## amorphous InGaZnO4 (cooled at 3 K/ps), O atom (bonded to 2 In and 1 Ga; 3.36 Å from the defect) at an O vacancy (charge 0; the missing O was bonded to 2 Ga and 1 Zn; nearest metals Ga at 1.4 Å, Zn at 1.4 Å, Ga at 2.1 Å, Zn at 3.5 Å and Zn at 3.6 Å)
r2SCAN results
remark: not checked against measurements; a learned potential made the glass; with the core hole its sign may differ
initial-state O 1s core-level binding energy shift relative to the O average in the defect-free film: -0.20 eV
initial-state ΔBE(O 1s) vs. the same atom without the defect: -0.07 eV